First-principles data

| formula | space group | system | method | lowest optical phonon at the zone centre (negative if imaginary) [cm⁻¹] |
|---|---|---|---|---|
| As1 F1 Sr2 | P4/mmm | -3% biaxial strain in the (001) plane | DFT (LDA) | -38.54 |
| RbHgBr3 | Pm-3m | - | DFT-PBE | 11.95 |